Simulation summary

| Compound | Symmetry | System | Theory | Result |
|---|---|---|---|---|
| InSnTe₂ | No. 123 | - | r2SCAN+rVV10 | density 6.61 g/cm³; energy above competing phases 38 meV/atom; cohesive energy 3.10 eV/atom; states at Fermi level 0.44 per eV per atom |
| half-Heusler TiNiSn | - | (100) surface, non-spin-polarized | DFT (r2SCAN) | surface energy 2.04 J/m² |